Computed values

1. HfTiNi₂ intermetallic (P2₁/m, No. 11), (100) facet, 14.2-Å-thick slab: DFT-HSE06 density of states N(E) averaged over approximately EF ± 0.2 eV 0.433 states/eV per atom
2. tin germanide (SnGe₅) (P3m1, No. 156), neutral antisite tin on the germanium sublattice (SnGe) (site 5 of 10), 48-atom host supercell, Sn-rich regime: DFT-PBEsol formation energy E_f 0.19 eV
3. potassium beryllium arsenide (K₄BeAs₂) (R3̄m, No. 166), selenium dopant on an arsenic site (SeAs), 1 out of 8: optPBE-vdW (remark: doubtful: it includes the strain energy of another functional's geometry) substitution energy -0.63 eV
4. Re3P4 (P-1): AM05 density of states N(E) averaged over approximately EF ± 0.4 eV 0.405 states/eV per atom
5. MgZn₃Se₂S₂ (Cmm2, No. 35): DFT-r2SCAN mean atomic volume 21.8 A^3/atom
6. cubic BaF₂ (Fm3̄m, No. 225), (110) facet, 6.5-Å-thick slab: HISS+SOC electron affinity 0.51 eV
7. Hf2Co2Au (P4/mbm): PBEsol+SOC density of states N(E) averaged over approximately EF ± 0.2 eV 0.892 states/eV per atom
8. Ti₂Nb₄Ni₉ intermetallic (Cm, No. 8): r2SCAN+rVV10 E_form -0.17 eV per atom